First-principles data

cubic FeCuAl2 (Fm-3m) was studied in DFT (r2SCAN), where its average Bader volume of Fe equals 18.9 Å^3, its average Bader volume of Cu equals 16.9 Å^3 and its average Bader volume of Al equals 7.3 Å^3. Within DFT (r2SCAN), orthorhombic AgCrTiS4 (I212121) is found to have an average Bader volume of Ag of 20.7 Å^3, an average Bader volume of Cr of 10.0 Å^3, an average Bader volume of Ti of 9.1 Å^3 and an average Bader volume of S of 23.7 Å^3. Within DFT (r2SCAN), PbSb2O6-type calcium metaantimonate (P-31m) is found to have an average Bader volume of Ca of 12.5 Å^3, an average Bader volume of Sb of 9.0 Å^3 and an average Bader volume of O of 15.0 Å^3. Within DFT (r2SCAN), tetragonal Ti5Pt4Au (P4/mmm) is found to have an average Bader volume of Ti of 10.0 Å^3, an average Bader volume of Pt of 21.1 Å^3 and an average Bader volume of Au of 21.8 Å^3. Within DFT (r2SCAN), Ca12MgPd5 (Immm) is found to have an average Bader volume of Ca of 19.3 Å^3, an average Bader volume of Mg of 77.0 Å^3 and an average Bader volume of Pd of 44.7 Å^3. Within DFT (r2SCAN), orthorhombic Ca5Si2As6 (Pbam) is found to have an average Bader volume of Ca of 14.1 Å^3, an average Bader volume of Si of 15.2 Å^3 and an average Bader volume of As of 34.6 Å^3. trigonal Cs2TiTa6O18 (P-3m1) was studied in DFT (r2SCAN), where its average Bader volume of Cs equals 38.2 Å^3, its average Bader volume of Ti equals 6.8 Å^3, its average Bader volume of Ta equals 9.3 Å^3 and its average Bader volume of O equals 14.7 Å^3. Ni7GaP2 (I4/mmm) was studied in DFT (r2SCAN), where its average Bader volume of Ni equals 11.0 Å^3, its average Bader volume of Ga equals 11.4 Å^3 and its average Bader volume of P equals 12.8 Å^3. tetragonal LaFeCoGe2 (I-4m2) was studied in DFT (r2SCAN), where its average Bader volume of La equals 21.3 Å^3, its average Bader volume of Fe equals 13.8 Å^3, its average Bader volume of Co equals 14.4 Å^3 and its average Bader volume of Ge equals 20.0 Å^3. orthorhombic VRh2Pt3 (Fddd) was studied in DFT (r2SCAN), where its average Bader volume of V equals 9.2 Å^3, its average Bader volume of Rh equals 14.0 Å^3 and its average Bader volume of Pt equals 16.4 Å^3. Within r2SCAN+U, trigonal Ca3Fe3SbSi2O14 (P321) is found to have an average Bader volume of Ca of 12.7 Å^3, an average Bader volume of Fe of 8.5 Å^3, an average Bader volume of Sb of 8.9 Å^3, an average Bader volume of Si of 2.9 Å^3 and an average Bader volume of O of 15.2 Å^3. Within DFT (r2SCAN), orthorhombic LaNiAg (Cmcm) is found to have an average Bader volume of La of 21.9 Å^3, an average Bader volume of Ni of 17.9 Å^3 and an average Bader volume of Ag of 24.0 Å^3. trigonal Ba3Sc2PuO9 (P-3m1) was studied in r2SCAN+U, where its average Bader volume of Ba equals 22.7 Å^3, its average Bader volume of Sc equals 8.3 Å^3, its average Bader volume of Pu equals 13.2 Å^3 and its average Bader volume of O equals 13.8 Å^3. triclinic NaNp2F8 (P-1) was studied in r2SCAN+U, where its average Bader volume of Na equals 9.0 Å^3, its average Bader volume of Np equals 16.3 Å^3 and its average Bader volume of F equals 14.2 Å^3. Within DFT (r2SCAN), cubic MgRuPtAl (F-43m) is found to have an average Bader volume of Mg of 4.7 Å^3, an average Bader volume of Ru of 21.3 Å^3, an average Bader volume of Pt of 25.0 Å^3 and an average Bader volume of Al of 5.5 Å^3. Within DFT (r2SCAN), cubic LiRhH3 (Pm-3m) is found to have an average Bader volume of Li of 3.6 Å^3, an average Bader volume of Rh of 18.8 Å^3 and an average Bader volume of H of 5.6 Å^3. Within DFT (r2SCAN), orthorhombic Y5Rh5Ga (Cmcm) is found to have an average Bader volume of Y of 15.9 Å^3, an average Bader volume of Rh of 26.3 Å^3 and an average Bader volume of Ga of 17.5 Å^3. Within DFT (r2SCAN), tetragonal Ti2CoIr2CuGa2 (P-4m2) is found to have an average Bader volume of Ti of 9.1 Å^3, an average Bader volume of Co of 12.6 Å^3, an average Bader volume of Ir of 21.3 Å^3, an average Bader volume of Cu of 12.5 Å^3 and an average Bader volume of Ga of 12.1 Å^3. Within r2SCAN+rVV10, trigonal Cs2SnAs2S6 (P-3m1) is found to have an average Bader volume of Cs of 35.9 Å^3, an average Bader volume of Sn of 15.2 Å^3, an average Bader volume of As of 20.8 Å^3 and an average Bader volume of S of 29.7 Å^3. Within DFT (r2SCAN), tetragonal La2NiIr3As4 (P-4m2) is found to have an average Bader volume of La of 20.4 Å^3, an average Bader volume of Ni of 13.8 Å^3, an average Bader volume of Ir of 20.8 Å^3 and an average Bader volume of As of 17.2 Å^3. Ba2ZnBi2 (Cmc21) was studied in r2SCAN+rVV10, where its average Bader volume of Ba equals 31.3 Å^3, its average Bader volume of Zn equals 22.1 Å^3 and its average Bader volume of Bi equals 52.0 Å^3. Within DFT (r2SCAN), orthorhombic NaClO4 (sodium perchlorate) (Pnma) is found to have an average Bader volume of Na of 9.3 Å^3, an average Bader volume of Cl of 5.0 Å^3 and an average Bader volume of O of 15.5 Å^3. Within DFT (r2SCAN), RbBa3TaO6 (R-3c) is found to have an average Bader volume of Rb of 22.9 Å^3, an average Bader volume of Ba of 24.7 Å^3, an average Bader volume of Ta of 9.0 Å^3 and an average Bader volume of O of 15.1 Å^3. Within r2SCAN+rVV10, Sn4SiAs6 (Cc) is found to have an average Bader volume of Sn of 25.1 Å^3, an average Bader volume of Si of 12.1 Å^3 and an average Bader volume of As of 29.7 Å^3.